Computed values

* Fe2Rh (space group Cmcm): r2SCAN ΔEf -0.2 eV/atom